Simulation summary

compound	symmetry	method	remark	result	experiment
Nb6TaW3(2 0 -1)	#11	DFT-r2SCAN	-	surface formation energy 2.90 J/m²	-
indium fluoride (11-20) (R-3c) covered by TiAlN2(001) (P4/mmm) [rock salt (100)], coincidence cell 2	-	r²SCAN+rVV10 with HSE06 band edges	this method failed a lab check: a barrier's change between two metals on one substrate	Schottky barrier Φn 0.201 eV; Schottky barrier Φp 6.24 eV	-
NiPTa4	#66	DFT-r2SCAN	-	elastic shear modulus 145 GPa; modulus of elasticity in tension 363 GPa	-
aluminum nitride (11-20) (P63mc) covered by niobium gallium carbide (0001) (P63/mmc), coincidence cell 3	-	r²SCAN+rVV10 with HSE06 band edges	this method failed a lab check: a barrier's change between two metals on one substrate	Schottky barrier Φn 2.30 eV; Schottky barrier Φp 3.35 eV	-
Y6WO12(01-12) (R-3) covered by molybdenum(100) (Im-3m)	-	r²SCAN+rVV10 with HSE06 band edges	this method failed a lab check: a barrier's change between two metals on one substrate	Schottky barrier Φn 0.631 eV; Schottky barrier Φp 3.79 eV	-
magnesium oxide (100) (Fm-3m)/barium sulfide (100) (Fm-3m)	-	r²SCAN+rVV10 with HSE06 band edges	-	VBO (MgO − BaS) -1.24 eV; CBO (MgO − BaS) 2.39 eV	-
P21/c HfO2(11-1) on P21/c ZrO2(11-1)	-	r²SCAN+rVV10 with HSE06 band edges	-	VBO (HfO2 − ZrO2) 0.0312 eV; CBO (HfO2 − ZrO2) 0.495 eV	-
CoHfIr3Re3	#187	DFT-r2SCAN	-	elastic shear modulus 117 GPa; modulus of elasticity in tension 310 GPa	-
PTi3(1 0 1)	#86	DFT-r2SCAN	-	surface formation energy 2.11 J/m²	-
IrRh electrode on a-HfO2	-	DFT-r2SCAN	a learned potential made the glass; this method failed a lab check: effective work function on HfO₂	effective gate work function φm,eff 4.82 eV	-
B6V5	#51	DFT-r2SCAN	-	net spin moment 0.00 μ_B/atom	-
YHf2Zr6Al3	P4mm	DFT-r2SCAN	-	bulk modulus 95 GPa	-
thorium dioxide (110) covered by rhodium(001)	-	r²SCAN+rVV10	this method failed a lab check: a work of adhesion's change between two substrates	interfacial work of separation 1.78 J/m²; work of adhesion (limited to the metal's work of cohesion) 1.78 J/m²; equilibrium wetting angle θeq 115 °	-
Fm-3m Li2Te(110) on F-43m YNiSb(110)	-	r²SCAN+rVV10	-	interfacial work of separation 1.28 J/m²; shortest nearest-neighbor distance across the interface 2.75 Å; interfacial dipole -0.562 eV	-
P6222 NbSi2(10-10) on I-42d CdSnP2(110)	-	r²SCAN+rVV10	this method failed a lab check: work of separation	interfacial work of separation 1.87 J/m²	-
4H-SiC with an a-Y0.6Ge0.4O1.7 overlayer	-	dielectric-dependent PBE0	a learned potential made the glass	calculated dielectric film band gap (Eg) 5.76 eV	-
F-43m CuI(111)A on I222 Ag2BaSnS4(100)	-	r²SCAN+rVV10 with HSE06 band edges	-	VBO (CuI − Ag2BaSnS4) -0.612 eV; CBO (CuI − Ag2BaSnS4) 0.623 eV	-
zirconium nitride (100) (Fm-3m)/copper(110) (Fm-3m) junction, coincidence cell 4	-	r²SCAN+rVV10	-	interfacial work of separation 2.09 J/m²; shortest nearest-neighbor distance across the interface 2.10 Å; interfacial contact potential -2.40 eV	-
P-6m2 NbN(10-10) on P63/mmc WB2(10-12)	-	r²SCAN+rVV10	-	interfacial work of separation 2.74 J/m²; shortest nearest-neighbor distance across the interface 1.61 Å; interfacial contact potential 0.681 eV	-
Be2GeO4	#122	DFT-PBEsol	-	cell volume per atom 8.7 A^3/atom	-
strontium chloride (111) (Fm-3m)/Ba3P2O8(0001) (R-3m) junction	-	r²SCAN+rVV10	-	interfacial work of separation 0.183 J/m²; shortest nearest-neighbor distance across the interface 3.37 Å; interfacial dipole 0.333 eV	-
monolayer platinum ditelluride in contact with Cu3Au(111)	-	r²SCAN+rVV10	-	Wad (unrelaxed) 1.14 J/m²; vertical distance between the monolayer and the surface 2.53 Å; WF of the contact 5.00 eV; ΔE_vac on adding the sheet -0.440 eV	-
magnesium chloride (0001) (P-3m1) covered by molybdenum phosphide (10-11) (P-6m2)	-	r²SCAN+rVV10 with HSE06 band edges	this method failed a lab check: a barrier's change between two metals on one substrate	Schottky barrier Φn 1.35 eV; Schottky barrier Φp 5.65 eV	-
tetragonal HfO2	-	DFT-r2SCAN	-	ρ_calc 10.50 g/cc; formation energy with respect to competing phases 48 meV/atom; energy of cohesion 7.77 eV per atom	HfO2 (monoclinic, P21/c): cohesive energy 7.6959 eV per atom (0 K); HfO2 (phase not stated): density 10.2 g/cm³